DFT results

O substituting for N (site 3 of 6) in Ta5W2CN6 (P3m1) (16.7% O) was studied in DFT-HSE06, where its density of states within about 0.4 eV of the Fermi energy equals 0.222 states/eV per atom.
A neutral H interstitial in ScOsGe (P-62m) (27-atom cell) was studied in DFT-r2SCAN, where its density of states within about 0.4 eV of the Fermi energy equals 0.269 states/eV per atom.
A neutral Ni-on-Ru antisite in RuNiCuAl3 (P3m1) (36-atom cell) was studied in rSCAN, where its density of states within about 0.4 eV of the Fermi energy equals 0.396 states/eV per atom.
Within r2SCAN+D3(BJ), a neutral Nb-on-Ta antisite in hexagonal Ta₂NbWS₈ (P6̄m2) (periodic cell with 36 atoms) is found to have a density of states within about 0.4 eV of the Fermi energy of 0.489 states/eV per atom.